| formula | symmetry | theory | remark | density of states within about 0.2 eV of the Fermi level [states/eV per atom] |
|---|---|---|---|---|
| Sn2SSeTe2 | Pm | rVV10 | doubtful: it relaxed to a cell whose proportions differ from the given one's by over 8% | 0.516 |